When the transition state in the aqueous cleavage of the Si-F bond of Si(SiH3)3-F (a cluster model of silicon after a halogen's etch) by water (no further explicit waters, etchant at 1 mol/L, direct path with no adduct; at this point: Si-O forms, Si-F breaks and H transfer) is calculated with ωB97M-V/SMD//B3LYP-D4, the Si-F Wiberg bond order (bond to the leaving group) is 0.18, the intrinsic atomic orbital charge on the central Si is 0.52 e, the intrinsic atomic orbital charge on the leaving F is -0.73 e and the Si-O Wiberg bond order (forming bond) is 0.51.